First-principles data

We ran PBE on a neutral titanium interstitial ($\mathrm{Ti_{i}}$) in tetragonal Ti$_{5}$Te$_{4}$ [#87] (27-atom cell) and found that its N(E) within ~0.4 eV of E$_{F}$ is 0.900 states/eV per atom. We ran SCAN on a lead dopant on a gallium site ($\mathrm{Pb_{Ga}}$) (site 3 of 4) in triclinic Li$_{2}$Ga$_{2}$AlGe [#1] (1 in 8) and found that its N(E) within ~0.4 eV of E$_{F}$ is 0.211 states/eV per atom. When the neutral carbon vacancy ($\mathrm{V_{C}}$) in cubic Sc$_{4}$C$_{3}$N [#221] (32-atom cell) is calculated with PBEsol, the N(E) within ~0.4 eV of E$_{F}$ is 0.530 states/eV per atom. We ran LAK on a silver dopant on a rhenium site ($\mathrm{Ag_{Re}}$) in hexagonal Re$_{2}$C [#194] (25% Ag) and found that its N(E) within ~0.4 eV of E$_{F}$ is 0.488 states/eV per atom. When Th2Co3Au [P-6m2] is calculated with r²SCAN, the N(E) within ~0.4 eV of E$_{F}$ is 0.990 states/eV per atom, the spin polarisation near the Fermi level is -36.49 % and the largest on-site spin moment is 1.704 μ_B. When delafossite PdCoO$_{2}$ is calculated with PBE, the N(E) within ~0.4 eV of E$_{F}$ is 0.344 states/eV per atom. When the neutral molybdenum vacancy ($\mathrm{V_{Mo}}$) (site 2 of 2) in trigonal WMo$_{2}$CrN$_{4}$ [#156] (32-atom cell) is calculated with r²SCAN (remark: doubtful), the N(E) within ~0.4 eV of E$_{F}$ is 0.516 states/eV per atom. We ran PBE on vanadium on a lattice site in cubic molybdenum [#229] (1 in 32) and found that its N(E) within ~0.4 eV of E$_{F}$ is 0.660 states/eV per atom.